First-principles data

Crystal	System	Functional	Remark	Stable charge across the gap of monolayer WSe2 [e]
O vacancy near the interface of an amorphous HfO2 layer on a WSe2 monolayer	at a depth of 3.5 Å in amorphous HfO2 from interface 2, 4-fold coordinated by Hf	HISS	one site in one model; shallow levels aren't counted; a lower structure may be missing	2